Simulation summary

Within MS0, YMnFeSi₂ (I4̄m2) is found to have an electronic density of states near the Fermi level (within about 0.4 eV) of 0.350 states/eV per atom, a spin polarization near the Fermi level of -4.02 % and a highest spin magnetic moment among all atomic sites of 2.935 Bohr magnetons. BeZnSeTe (Pmm2) (+3.6% uniaxial strain along [001]) was studied in DD-r2SCANH (remark: doubtful: the step to a band edge, which was taken from another method's bands, may not hold here), where its computed band-gap energy equals 2.55 eV.